Computed values

HSE gives a neutral Al vacancy (site 1 of 3) in TiRh6Al5 (Cmmm) (36-site supercell) a density of states within about 0.4 eV of the Fermi level of 0.209 states/eV per atom.

GGA-PBEsol predicts that a neutral Ru vacancy (next to 6 Rh and 6 Ru) in Ru5Rh7 (P2/m) (24-site supercell) has a density of states within about 0.4 eV of the Fermi level of 1.150 states/eV per atom.

HSE gives delta-Al3Ni2 a density of states within about 0.4 eV of the Fermi level of 0.218 states/eV per atom.

r2SCAN+D3(BJ) gives Cl substituting for S in Sn3Ge2S2Se8 (P-3m1) (1 in every 6 substituted) a density of states within about 0.4 eV of the Fermi level of 0.303 states/eV per atom.

optB88-vdW gives a neutral Rh-on-Co antisite in ScRhCoSi2 (I-4m2) (25-atom cell) a density of states within about 0.4 eV of the Fermi level of 0.490 states/eV per atom.

r2SCAN+SOC gives Ta2Pd (Fmmm) a density of states within about 0.4 eV of the Fermi level of 0.759 states/eV per atom.

GGA-PBEsol gives CrHfCN (P3m1) a density of states within about 0.4 eV of the Fermi level of 0.525 states/eV per atom, a spin polarisation near the Fermi level of 54.82 % and a largest spin moment on one atom of 2.031 μB.

HSE gives La2PtCu3 (Fmmm) a density of states within about 0.4 eV of the Fermi level of 0.509 states/eV per atom.